{"compound": "atomic Cl adsorbed on Ru(0001), with a quarter layer of O in hcp hollows (2×2)", "system": "areal density of adsorbates: 0.99 nm⁻²", "method": "r2SCAN+rVV10", "net atoms-in-molecules (Bader) charge on the adsorbate [e]": -0.43, "ΔΦ [eV]": -0.07, "adsorbate spin magnetic moment from Hirshfeld partitioning (absolute value) [μ_B]": 0.00}